Calculated properties

crystal	space group	system	theory	DOS within ~0.4 eV of EF [states/eV per atom]
Ti2Sn3SSe9	P1, No. 1	P_Se (site 6 of 9), 1 in 18	HSE12s	0.288